r2SCAN+rVV10 gives the Sn_2 cluster on a 1T-SnS$_{2}$ monolayer (lowest-energy 2D structure, lying flat) a shortest Sn-Sn distance within the cluster of 3.21 Å, a shortest distance to a surface S atom of 2.51 Å, a net Bader charge on the cluster of 1.39 e, a net Hirshfeld spin moment on the cluster of 0.0 μB and an adhesion energy against the free cluster frozen in this shape (positive if bound) of 2.76 eV.

r2SCAN+rVV10 predicts that Sn_3 on TiN(111):O, with O in all sites of the next N layer (lowest-energy 2D structure, lying flat) (remark: an idealized termination) has a shortest Sn-Sn distance within the cluster of 2.99 Å, a shortest distance to a surface O atom of 2.15 Å, a net Bader charge on the cluster of 2.24 e, a net Hirshfeld spin moment on the cluster of 0.7 μB and an adhesion energy against the free cluster frozen in this shape (positive if bound) of 3.66 eV.